Calculations on one Li atom on free-standing graphene with a divacancy whose 4 rim atoms are replaced by O with RPBE on r2SCAN+rVV10 geometries (remark: the same calculation in r2SCAN+rVV10 missed its lab check) yield an E_ads at the most favorable site, referenced to the isolated atom, positive for binding of 2.25 eV and an energy of the lowest-energy site referenced to the adatom on the pristine sheet of -1.22 eV.
With r2SCAN+rVV10, we obtain for lone Ti adatom on a suspended h-BN sheet, one layer thick, with one SW defect (where the adatom comes to rest from above, 2D periodic sheet model with 72 atoms) (remark: the atom heals the defect) an ε_HOMO relative to E_vac on the atom's side of -3.42 eV and an E_LUMO vs. vacuum level on the side with the atom of -2.61 eV.